3C-silicon carbide, copper at the silicon position, defect charge -1, spin moment 2 μB, concentration 1·10²⁰ cm⁻³, neglecting scattering by free electrons and holes | PBEsol (partly with r²SCAN force constants) + T-matrix and Boltzmann transport (remark: the same calculation in r2SCAN missed its lab check on dopants that give free carriers; the defect's scattering is probably a little low; leaves out scattering by the defect's spin or reorientation; rough, as its electronic state depends on the k-points; sensitive to a small gap between the defect's levels) | avg. phonon-defect scattering rate (ΔIFC only, f = 2 THz): 64 ns⁻¹ | avg. phonon-defect scattering rate (ΔIFC only, f = 3 THz): 1100 ns⁻¹ | avg. phonon-defect scattering rate (ΔIFC only, f = 4 THz): 320 ns⁻¹ | avg. phonon-defect scattering rate (ΔIFC only, f = 6 THz): 140 ns⁻¹ | avg. phonon-defect scattering rate (ΔIFC only, f = 8 THz): 160 ns⁻¹ | avg. phonon-defect scattering rate (ΔIFC only, f = 12 THz): 110 ns⁻¹
polar orthorhombic (Pca21) ZrO2 with Ga on 6.25% of the cation sites and compensating vacancies on 1.56% of the O sites, clamped to the polar phase's (111) plane at -1% biaxial strain, in its own lowest orientation, one quasi-random Zr30Ga2O63 cell | r²SCAN+rVV10 (remark: not checked against measurements; the polar phase is strongly distorted; the best-oriented polar phase is strongly distorted) | relative energy with respect to the ferroelectric Pca2_1 film: 0.0 meV per formula unit
Pt(MeCp)Me3 adsorbed on Si(111), with one CH3 on each top Si atom, not dissociated, surface concentration 0.87E14 cm-2 | HSE06-D3//r²SCAN+rVV10 (remark: not checked against measurements) | adsorption energy, negative when adsorption is favourable: -0.51 eV
α-cristobalite SiO₂ (101) with silanol number αOH = 4.9 nm⁻² (single silanols), N atom (in C7H14HfN3; bonded to H, N and Hf; accepting an H bond from O, donating an H bond to O) of the adsorbed product of the step O-Hf(C5H5)(NMe2)2* + N2H4 → O-Hf(C5H5)(NMe2)(NHNH2)* + HNMe2 (earlier: HfCp(NMe2)3 binds at O-H and loses NMe2 as HNMe2), areal coverage of 0.61 per square nanometer | r²SCAN+rVV10 (remark: the product may have lower forms) | nitrogen–hydrogen bond length: 1.02 Å | bond distance R(N–N): 1.44 Å | nitrogen–hafnium bond length: 2.07 Å | H···A hydrogen-bond length (accepted from O): 1.69 Å | H···O hydrogen-bond length (as donor): 2.15 Å | height along the surface normal, measured from the adsorbate-free slab's topmost heavy atom: 1.2 Å